DFT results

With DFT-r2SCAN, we obtain for orthorhombic HfScB4 (Immm, #71) (remark: doubtful: it includes the strain energy of another functional's geometry) an energy of mixing from HfB2 and ScB2 in the P6/mmm structure of -15.36 meV/atom.